First-principles data

## polar orthorhombic HfO₂ (space group 29) with cation-site Mg at 3.12% and compensating O vacancies on 1.56% of the O sublattice, Hf₃₁MgO₆₃ SQS supercell, one configuration, matched to the polar phase's (001) plane at -2% biaxial strain, own lowest-energy orientation
r2SCAN+rVV10 results
remark: not checked against measurements
shortest cell edge in the pseudocubic setting: 4.915 angstrom
intermediate pseudocubic lattice parameter: 5.118 angstrom
max(apc, bpc, cpc): 5.245 angstrom